## Ca₆ON₂F₃ (C2/m)
r2SCAN shifted to the HSE06 gap results
calculated optical absorption onset relative to Eg: 0.28 eV
direct absorption onset at α = 10 μm⁻¹: 1.62 eV
α at 589 nm (direct transitions only): 4.9 per μm
theoretical maximum power conversion efficiency of a 0.5 μm thick solar cell from direct absorption: 24.0 %

## Cs₂PdBr₂F₄ (I4/mmm)
r2SCAN+rVV10 shifted to the HSE06 gap results
calculated optical absorption onset relative to Eg: 0.34 eV
α at 589 nm (direct transitions only): 15 per μm

## Tl2VCl6 (I4/mmm)
r2SCAN+U+rVV10 shifted to the HSE06 gap results
calculated optical absorption onset relative to Eg: 0.09 eV
direct absorption onset at α = 10 μm⁻¹: 2.58 eV
α at 589 nm (direct transitions only): 4.9 per μm
theoretical maximum power conversion efficiency of a 0.5 μm thick solar cell from direct absorption: 23.1 %

## K2NiI2Br2 (Fmmm)
r2SCAN+U+rVV10 shifted to the HSE06 gap results
calculated optical absorption onset relative to Eg: 0.30 eV
theoretical maximum power conversion efficiency of a 0.5 μm thick solar cell from direct absorption: 13.1 %

## Y₃CoAlS₇ (P6₃)
r2SCAN shifted to the HSE06 gap results
calculated optical absorption onset relative to Eg: 0.09 eV
direct absorption onset at α = 10 μm⁻¹: 2.83 eV
α at 589 nm (direct transitions only): 0.00 per μm
theoretical maximum power conversion efficiency of a 0.5 μm thick solar cell from direct absorption: 9.1 %

## C9H3BCl4F2N2 (P-1)
r2SCAN+rVV10 shifted to the HSE06 gap results
calculated optical absorption onset relative to Eg: 0.09 eV
α at 589 nm (direct transitions only): 1.7 per μm

## Co₃Cr₃Te₂O₁₆ (Cm)
r2SCAN+U shifted to the HSE06 gap results
calculated optical absorption onset relative to Eg: 0.32 eV
α at 589 nm (direct transitions only): 8.7 per μm
theoretical maximum power conversion efficiency of a 0.5 μm thick solar cell from direct absorption: 22.9 %